Computed values

wurtzite Al$_{0.83}$Sc$_{0.17}$N containing 8.33 at.% gadolinium relative to total cations, zero pressure, one Al$_{36}$Sc$_{8}$Gd$_{4}$N$_{48}$ SQS, single-domain state by HSE (remark: not checked against measurements) -> piezoelectric constant e$_{33}$ 2.10 C/m², piezoelectric constant e$_{31}$ -0.70 C/m², piezoelectric constant e$_{15}$ -0.31 C/m², clamped-film piezoelectric coefficient e$_{31}$,f -1.74 C/m²
the reaction Si2H6* → 2 SiH3* on Ru(0001) precovered with 5.9 O per nm², 1.02 nm² cell by optB88-vdW//rev-vdW-DF2 (remark: the same calculation in rev-vdW-DF2 missed its lab check on clean surfaces' barriers) -> E$_{a}$,rev (from separately adsorbed products) 0.76 eV, transition-state energy referenced to the vapour-phase reactant -2.94 eV
Si2N2O (space group Cmc21), C on N's site next to C on N's site, charge +1, spin 1/2, about C1 symmetry, nucleus: N with 3 Si at 1.70 to 1.73 Å, 2.91 Å from the atom with the most spin by HSE (remark: this charge is never the stable one) -> ¹⁴N HFC principal value A$_{ii}$ (lowest in magnitude) -0.44 MHz, ¹⁴N A-tensor eigenvalue of intermediate magnitude -0.65 MHz, ¹⁴N HFC tensor principal value of greatest magnitude 3.06 MHz, core spin-polarisation contribution to the ¹⁴N Fermi contact term -1.11 MHz
amorphous In-Ga-Zn oxide (In:Ga:Zn = 2:2:1), O atom (bonded to 2 In and 1 Zn at 2.02 to 2.11 Å), defect-free, quenched sample 4 by r2SCAN with semicore states (remark: such values missed their lab check; a learned potential made the glass) -> ¹⁷O C_Q 5.19 MHz
HfZrO$_{4}$ (space group Pc, monoclinic), oxygen–zirconium divacancy (Vac$_\text{O}$–Vac$_\text{Zr}$), chemically ordered alloy, most stable configuration at every charge state by HSE (remark: not checked against measurements) -> relaxation volume ΔV$_{rel}$ of the -2 charge state, Fermi energy at the valence band edge 5.9 Å3, charge-state -2 relaxation volume, Fermi level pinned to the conduction band edge 2.5 Å3, dE_f/dε_∥ ((001) biaxial strain, tension positive, charge state -2, E$_{F}$ = E$_{VBM}$) -5 meV/%, first derivative of the defect formation energy with respect to tensile strain, [100] uniaxial stress, q = -2, Fermi level pinned at the top of the valence band 26 meV/%
clean W(110) surface, reaction HfCp(NMe2)3 → C11H22HfN3* + H* (by C-H scission; HfCp(NMe2)3 = (cyclopentadienyl)tris(dimethylamido)hafnium) at a full inhibitor layer of trimethoxy(phenyl)silane (bound by SiPh(OMe)3 → SiC9H13O3* + ½ H2; 1.3 per nm²), less one molecule per cell,, slab cell with a surface area of 1.48 nm² by optB88-vdW//r2SCAN+rVV10 (remark: not checked against measurements; an unconfirmed saddle) -> transition-state energy relative to the separated reactants -1.02 eV, activation barrier from the adsorbed state 0.56 eV, ΔE$_{TS}$, inhibited minus uninhibited surface, each at its best site 1.50 eV
conversion of Si(OH)$_{3}$(NH$_{2}$) and H$_{2}$O to NH$_{3}$ and Si(OH)$_{4}$ in an aqueous medium, 1 M in pure H2O, no dissociation, no explicit solvent waters by DLPNO-CCSD(T)/CBS//B3LYP-D4 plus ωB97M-V/SMD solvation (remark: checked against only a few measurements) -> Gibbs free energy of reaction at 25 °C -44.9 kJ/mol
bixbyite In2O3 (space group Ia-3), N on O's site next to interstitial H, charge 0, atom: N with 1 H at 1.03 Å, 4 In at 2.16 to 2.49 Å and 1 O at 2.79 Å, part of the defect by HSE06 ΔSCF on r2SCAN geometries (remark: such values missed their lab check) -> N 1s core-level binding energy shift relative to substitutional N on the O site in charge state -1 1.55 eV